Simulation summary

crystal, symmetry, system, theory, remark, result
Ag6 Sn2 Zn1, "Immm, No. 71", -, r²SCAN, -, density of states N(E) averaged over approximately EF ± 0.2 eV 0.310 states/eV per atom
Sn2Se3 (tin sesquiselenide), "R-3c, No. 167", -, GGA-PBEsol, -, density of states N(E) averaged over approximately EF ± 0.2 eV 0.626 states/eV per atom
Au1 Ca2 Pt1(110), "P4/mmm, No. 123", 7.4 Å thick, HSE03, doubtful, density of states N(E) averaged over approximately EF ± 0.2 eV 0.276 states/eV per atom
Fe2 Ni3 Pt2(100), "C2/m, No. 12", 8.1 Å thick, GGA-PBEsol, -, density of states N(E) averaged over approximately EF ± 0.2 eV 1.046 states/eV per atom; spin polarisation in the vicinity of the Fermi level -58.94 %; highest spin magnetic moment among all atomic sites 3.019 μ_B
fluorite-type AuIn2(311), -, 11.8 Å thick, GGA-PBEsol, -, density of states N(E) averaged over approximately EF ± 0.2 eV 0.454 states/eV per atom
Ga4 Mn1 Ru5(101), "P4/mmm, No. 123", 11.7 Å thick, r²SCAN, doubtful, density of states N(E) averaged over approximately EF ± 0.2 eV 0.643 states/eV per atom; spin polarisation in the vicinity of the Fermi level 20.44 %; highest spin magnetic moment among all atomic sites 3.768 μ_B
LaVN2, P3121, "(10-10) surface, 6.4 Å film", DFT-LDA, -, density of states N(E) averaged over approximately EF ± 0.2 eV 0.621 states/eV per atom; spin polarisation in the vicinity of the Fermi level 12.48 %; highest spin magnetic moment among all atomic sites 1.024 μ_B
Y2Rh2Zn, Immm, -, vdW-DF-cx, -, density of states N(E) averaged over approximately EF ± 0.2 eV 0.526 states/eV per atom
Ir3Pt, P4/mmm, "(110) surface, 3.8 Å film", HSE, -, density of states N(E) averaged over approximately EF ± 0.2 eV 1.180 states/eV per atom
Ca4 Mg1(110), "P-421c, No. 114", 14.9 Å thick, r²SCAN, -, density of states N(E) averaged over approximately EF ± 0.2 eV 1.169 states/eV per atom
C3 Cr2 Ti2, "C2/m, No. 12", -, r²SCAN, -, density of states N(E) averaged over approximately EF ± 0.2 eV 0.635 states/eV per atom
WGe2 (tungsten digermanide), -, "thin (101)-oriented layer, thickness ≈ 12 Å", GGA-PBEsol, -, density of states N(E) averaged over approximately EF ± 0.2 eV 0.404 states/eV per atom